Simulation summary

1. elementary step CH2OH* + * → HCHO* + H* on Ni(111): harmonic transition-state theory on RPBE//rev-vdW-DF2 log10 of the forward rate constant in s⁻¹ at 200 °C 7.3, log10 of the forward rate constant in s⁻¹ at 300 °C 8.4, log10 of the forward rate constant in s⁻¹ at 400 °C 9.1, log10 of the reverse rate coefficient in s⁻¹ per surface site at 300 °C, for unit coverages of the reacting species 5.0